PBEsol run on tetragonal In2GaScN4 (P-42m, no. 111) finished: min. optical phonon freq. at Γ (imag. as negative) = 114.3 cm-1, direction-averaged optical dielectric constant = 7.105, zero-frequency electronic refractive index (directional average) = 2.666
PET-MAD-S 1.6+D3(BJ) (machine-learned potential) run on 2H-WSSe, sheared by +1.5% between the [1-100] and [11-20] axes finished: min. optical phonon freq. at Γ (imag. as negative) = 22.91 cm-1